1. AlN (space group P63mc, #186), ordered substitutional alloy with Be occupying 1/8 of the Al sites, wurtzite, charge-neutral Al7BeN8 supercell, space group P3m1, uniaxial tension along [0001], other stress components relaxed: DFT-r2SCAN (remark: the cell distorts with no load, and only one orientation of that was followed) volume change (at 1% tensile strain) 0.7 %, volume change (at 2.5% tensile strain) 1.7 %, volume change (at 5% tensile strain) 3.5 %, volume change (at 7.5% tensile strain) 5.4 %, volume change (at 10% tensile strain) 7.4 %, volume change (at 12.5% tensile strain) 9.5 %
2. gas-phase protonolysis TS for SiH2Cl2 + CH3C(O)OH → SiHCl2OC(CH3)(O) + H2, reaction path with 2S+1 = 1: ωB97X-D3(BJ) magnitude of the imaginary frequency 935 cm-1, Si-H distance (additional bond between the two reactants) 2.24 Å, Si-H Mayer bond order (additional bond between the two reactants) 0.14, total Hirshfeld charge on the first reactant's atoms -0.17 e
3. zinc-blende-type BeO alloyed with Mg at a cation fraction of 33.3%, σ = 0, single SQS configuration, Be32Mg16O48: DFT-PBEsol (remark: not checked against measurements) lattice constant a 4.056 Å
4. individual Sn atom on the (0001) surface of Ti: transition-state theory on r2SCAN+rVV10 with PBEsol's prefactor (remark: this method missed its lab check on barriers; only a scale, as the barrier is under 3 kT) rate per path of hopping in the easiest direction (25 °C) 1.1e+12 s⁻¹, rate per path of hopping in the easiest direction (100 °C) 1.2e+12 s⁻¹, rate per path of hopping in the easiest direction (250 °C) 1.4e+12 s⁻¹, rate per path of hopping in the easiest direction (400 °C) 1.5e+12 s⁻¹
5. h-BN (space group P63/mmc), Si on B's site next to a vacancy of B, at the measured lattice, charge -3, spin 1/2, about C1 symmetry, nucleus: N with 2 B at 1.43 Å and 1 Si at 1.80 Å, 1.8 Å from the atom with the most spin: DFT-HSE06 isotropic ¹⁴N hyperfine coupling a 21.7 MHz, axial ¹⁴N hyperfine coupling b (A∥ = a + 2b) 2.45 MHz, quadrupole coupling eQVzz/h of ¹⁴N -0.68 MHz, field-gradient asymmetry η 0.40, net spin on the atom (in its Voronoi cell) 0.050 electrons, net s spin on the atom (in its PAW sphere) 0.007 electrons
6. monoclinic HfO2 (space group P21/c), Sn on Hf's site next to interstitial Cu, charge +2, spin 1/2, about C1 symmetry, nucleus: Sn with 7 O at 2.03 to 2.37 Å and 1 Cu at 2.53 Å, part of the defect, 2.53 Å from the atom with the most spin: DFT-HSE06 net spin on the atom (in its Voronoi cell) -0.003 electrons, net s spin on the atom (in its PAW sphere) -0.001 electrons, net p spin on the atom (in its PAW sphere) -0.002 electrons, net d spin on the atom (in its PAW sphere) -0.001 electrons
7. MgZn3Se4 (space group P-43m), interstitial Pd, an ordered alloy, with the pure elements as reservoirs: r2SCAN with HSE06 band edges (remark: a lower state may be missing; not checked against measurements) formation energy with Fermi level in mid gap 1.38 eV, most stable charge with Fermi level in mid gap 0.00 e
8. amorphous Ga-Zn mixed oxide with a molar Ga-to-Zn ratio of 5:1, Ga atom (with a share of the trapped electrons; neighbours O at 1.88, 1.89 and 1.90 Å; nearest metal Ga at 2.51 Å; 2.52 Å from the defect) at interstitial H (charge -1; as a hydroxyl; nearest metals Zn at 2.5 Å, Ga at 2.5 Å, Ga at 2.5 Å, Ga at 2.6 Å and Ga at 2.8 Å): DFT-r2SCAN (remark: a learned potential made the glass; metals trap two of the electrons; includes a lasting rearrangement of the glass) gain of s electrons in the atom's sphere (relative to the same atom without the defect) 0.08